crystal  space group  case  functional  result
WSi2  -  step along [1-11] on the (110) surface, C11b structure, unreconstructed, one layer high, from the vicinal (4 3 -1) surface with terraces 13.7 Å wide, second lowest-energy edge termination in PBEsol at midway chemical potentials, whose least coordinated atom is Si with 5 neighbours, with 1 more Si atom per period than the crystal and its terraces would have  PBEsol  reduction in step energy per period due to relaxation 80 meV; broken-bond count per step-edge repeat length (terrace contribution subtracted, neighbour cut-off 3.13 Å) 4; period along the step edge 4.52 Å; step height h 2.27 Å
Ir (iridium)  Fm$\bar{3}$m  ledge along [001] on the (110)-oriented surface, obtained from the unreconstructed stepped (430) surface with single-layer steps and 9.5 Å terraces  PBEsol  reduction in step energy per period due to relaxation 63 meV; broken-bond count per step-edge repeat length (terrace contribution subtracted, neighbour cut-off 3.25 Å) 1; period along the step edge 3.84 Å; step height h 1.36 Å
Ni (nickel)  Fm$\bar{3}$m  type-B ledge (close-packed, with a triangular microfacet as its riser) on the (111)-oriented surface, obtained from the unreconstructed stepped (221) surface with single-layer steps and 7.1 Å terraces  PBEsol  reduction in step energy per period due to relaxation 52 meV; broken-bond count per step-edge repeat length (terrace contribution subtracted, neighbour cut-off 2.94 Å) 2; period along the step edge 2.45 Å; step height h 2.00 Å